r2SCAN meta-GGA gives Bi₂In₄S₉ [P-3c1, no. 165] a mean Bader charge (Bi) of 1.41 e, a mean Bader charge (In) of 1.45 e and a mean Bader charge (S) of -0.96 e.
r2SCAN meta-GGA predicts that Ba2InAlO5 [Imma] has a mean Bader charge (Ba) of 1.56 e, a mean Bader charge (In) of 1.94 e, a mean Bader charge (Al) of 2.54 e and a mean Bader charge (O) of -1.52 e.
r2SCAN+rVV10 predicts that NaTl₂SnCl₅ [Cmc2₁, no. 36] has a mean Bader charge (Na) of 0.89 e, a mean Bader charge (Tl) of 0.75 e, a mean Bader charge (Sn) of 1.30 e and a mean Bader charge (Cl) of -0.74 e.
r2SCAN+rVV10 gives RbAg2Zn2Br7 [R32] a mean Bader charge (Rb) of 0.87 e, a mean Bader charge (Ag) of 0.49 e, a mean Bader charge (Zn) of 1.04 e and a mean Bader charge (Br) of -0.56 e.
r2SCAN meta-GGA predicts that K3Dy2TmO6 [C2/m] has a mean Bader charge (K) of 0.81 e, a mean Bader charge (Dy) of 2.11 e, a mean Bader charge (Tm) of 2.13 e and a mean Bader charge (O) of -1.46 e.
r2SCAN meta-GGA predicts that Zr₂Ru₅Si₃ [Cmc2₁, no. 36] has a mean Bader charge (Zr) of 1.67 e, a mean Bader charge (Ru) of -0.86 e and a mean Bader charge (Si) of 0.33 e.
r2SCAN meta-GGA predicts that Li5CuTe3 [C2/c] has a mean Bader charge (Li) of 0.88 e, a mean Bader charge (Cu) of 0.22 e and a mean Bader charge (Te) of -1.53 e.
r2SCAN meta-GGA predicts that AuF2 [I4/mcm] has a mean Bader charge (Au) of 1.18 e and a mean Bader charge (F) of -0.59 e.
r2SCAN meta-GGA gives Zn2BeWN4 [Pmn21] a mean Bader charge (Zn) of 1.14 e, a mean Bader charge (Be) of 1.74 e, a mean Bader charge (W) of 2.49 e and a mean Bader charge (N) of -1.63 e.
r2SCAN meta-GGA gives BaAgMnSe₃ [P2₁/m, no. 11] a mean Bader charge (Ag) of 0.20 e, a mean Bader charge (Ba) of 1.44 e, a mean Bader charge (Mn) of 1.20 e and a mean Bader charge (Se) of -0.95 e.
r2SCAN meta-GGA predicts that Zr₆Fe₂N [P2₁/c, no. 14] has a mean Bader charge (Zr) of 1.03 e, a mean Bader charge (Fe) of -2.14 e and a mean Bader charge (N) of -1.92 e.
r2SCAN meta-GGA predicts that ordered Ba₀.₃₇₅Ca₀.₆₂₅ [R-3m, no. 166] has a mean Bader charge (Ba) of 0.09 e and a mean Bader charge (Ca) of 0.00 e.
r2SCAN+U predicts that Mn₆O₁₁F [Cm, no. 8] has a mean Bader charge (Mn) of 2.04 e, a mean Bader charge (O) of -1.05 e and a mean Bader charge (F) of -0.72 e.
r2SCAN+rVV10 gives SrPb₂Br₆ [C2/m, no. 12] a mean Bader charge (Sr) of 1.60 e, a mean Bader charge (Pb) of 1.22 e and a mean Bader charge (Br) of -0.67 e.
r2SCAN meta-GGA gives Pd5PtIn6 [Cmmm] a mean Bader charge (Pd) of -0.60 e, a mean Bader charge (Pt) of -1.06 e and a mean Bader charge (In) of 0.67 e.
r2SCAN meta-GGA predicts that AgAl₄ [I4/mmm, no. 139] has a mean Bader charge (Ag) of -0.77 e and a mean Bader charge (Al) of 0.19 e.